Simulation summary

formula, space group, system, theory, remark, defect formation energy [eV]
MnS₂, -, "neutral S vacancy (VS) in a sheet, 36-atom supercell, Mn-rich conditions", HSE06, doubtful: it includes the strain energy of another functional's geometry, -0.4
BaSn₂O₃, #52, "neutral Sn vacancy (VSn), relative to the pure elements, supercell of 24 atoms", HSE06, doubtful: it includes the strain energy of another functional's geometry, 3.0
HfGe₃O₈, #10, "neutral O vacancy (VO) (site 4 of 4), relative to the pure elements, supercell of 48 atoms", PBEsol, -, 5.4
HfSnSSe₃, -, "neutral S-on-Sn antisite (SSn) in a sheet, relative to the pure elements, supercell of 24 atoms", HSE06, -, 2.6